Calculated properties

Au2SnSb [P4/mmm]; optB88-vdW (remark: without LO-TO splitting); highest zone-center phonon frequency 135 cm⁻¹
MoFe7 [P-6m2]; PBEsol (remark: without LO-TO splitting); highest zone-center phonon frequency 311 cm⁻¹
Rb2CuCl3 [I4/mmm]; PBEsol (remark: without LO-TO splitting); highest zone-center phonon frequency 278 cm⁻¹
C18H10O4 [P-1]; r2SCAN+D3(BJ) (remark: without LO-TO splitting); highest zone-center phonon frequency 3203 cm⁻¹